compound & system & functional & remark & result \\
\hline
adsorbate-free Si(100) with buckled Si-Si dimers in a p(2×2) arrangement & Si atom (in C4H13N2Si; bonded to H and 2 N, and to Si of the surface) of reacted SiH(NMe2)3 (split into C4H13N2Si (on Si) and C2H6N (on Si)), 0.85 nm⁻² coverage & r²SCAN on r²SCAN+rVV10 geometries & other products may be lower & initial-state Bader charge of Si (no core hole) 1.85 e; final-state Bader charge of Si, including the core-hole charge 1.35 e; ΔN_Bader of the adsorbate (core-hole state minus ground state, overestimates charge transfer) 0.63 \\
OH-terminated amorphous SiO2 (4.1 OH nm⁻²) & surface Si atom (bonded to 3 O, and to S of the adsorbate; 1.3 Å below the adsorbate-free surface's top heavy atom) beside adsorbed atomic S, 0.69 nm⁻² coverage & r²SCAN on r²SCAN+rVV10 geometries & one small patch, and a learned potential made the glass; the surface is metastable, as it has a lower form; a bond of the surface opens & initial-state Bader charge of Si (no core hole) 3.10 e; final-state Bader charge of Si, including the core-hole charge 2.87 e \\